[ωB97M-V//ωB97X-D3(BJ)] gas-phase ligand exchange Ta((CH3)3CN)(N(CH3)2)3 + AlH3 → TaH((CH3)3CN)(N(CH3)2)2 + AlH2(N(CH3)2) (remark: not checked against measurements): reaction enthalpy at 298 K = -9.5 kJ/mol, Gibbs energy of reaction at 100 °C and 1 bar = -26.1 kJ/mol, Gibbs energy of reaction at 200 °C and 1 bar = -31.2 kJ/mol, Gibbs energy of reaction at 300 °C and 1 bar = -36.4 kJ/mol, Gibbs energy of reaction at 400 °C and 1 bar = -41.6 kJ/mol
[PBE0-D3(BJ)/SMD//B3LYP-D4 with 12 explicit outer waters] the aqueous equilibrium [WO2Cl(OH)(H2O)2] ⇌ [WO2Cl(OH)2(H2O)]⁻ + H⁺ (remark: the same calculation in ωB97M-V/SMD missed its lab check; the method's mean absolute error on like measurements is 2.2 log units): pKa at 25 °C = 0.8
[PBE0-D3(BJ)//ωB97X-D3(BJ)] gas-phase dissociative ionization e⁻ + MoCl4(OtBu) → MoCl3(OtBu)⁺ + Cl + 2 e⁻ (remark: not checked against measurements): thermochemical threshold energy at 0 K = 10.14 eV
[LDA] Ruddlesden-Popper Sr2HfO4, stress-free (remark: not checked against measurements): energy relative to 1 perovskite SrHfO3 + 1 rock-salt SrO = 112.2 meV per formula unit